| crystal | space group | case | method | remark | result |
|---|---|---|---|---|---|
| α-Al2O3 | R-3c | Mn on Al's site, charge +1, spin 3/2, about C3 symmetry, nucleus: Al with 6 O at 1.83 to 2.02 Å, 2.66 Å from the atom with the most spin | DD-PBE0 on HSE06 geometries | the isotropic part lacks core polarization | isotropic ²⁷Al hyperfine coupling a 1.81 MHz; axial ²⁷Al hyperfine coupling b (A∥ = a + 2b) 1.08 MHz |
| Si$_{4}$O$_{5}$N$_{2}$/Si(001) interface | - | Si atom (bonded to 1 H at 1.47 Å, 1 N at 1.71 Å and 2 Si at 2.33 to 2.35 Å; bonded to the added H; 1.2 Å into the Si from the interface) at interstitial H (charge 0; spin moment 1 μB; at the interface) in a stack | r2SCAN ΔSCF on HSE06 geometries | atoms' shifts narrowly missed their lab check; one small model of the interface; the mean of any spin-split line; atoms move off their sites; the frozen core made Si's shifts 12% too large in test molecules | core-level Si 2p binding-energy shift (relative to the mean line inside the Si without the defect) 0.50 eV |
| amorphous In-Ga-Zn oxide (In:Ga:Zn = 3:2:1) | - | O atom (bonded to 1 In and 2 Ga; 3.73 Å from the defect) at an O vacancy (charge +2; the missing O was bonded to 1 In and 2 Ga; nearest metals In at 2.2 Å, Ga at 2.4 Å, Ga at 3.2 Å, In at 3.7 Å and Ga at 3.8 Å) | LAK on r2SCAN geometries | such values missed their lab check; a learned potential made the glass | quadrupole coupling C_Q of ¹⁷O 5.39 MHz |
| NiO bulk | Fm-3m | etch reaction NiO(s) + 2 HCl(g) + PMe3(g) → NiCl2(PMe3)(g) + H2O(g) | r2SCAN+rVV10 | a structure isn't fully relaxed; another spin state is close in energy | overall reaction energy per atom removed -0.62 eV |